* glassy Ta₀.₇₉La₀.₁₄Al₀.₀₇O₂.₂₉: r2SCAN+rVV10 (remark: a learned potential made the glass) electronic dielectric constant εel 4.01, static relative permittivity 18.5
* amorphous Al54La46 oxynitride with 14% N: r2SCAN+rVV10 (remark: a learned potential made the glass) mean Z*_Al 2.59 e, mean Z*_La 3.99 e, mean Z*_N -2.56 e, mean Z*_O -2.27 e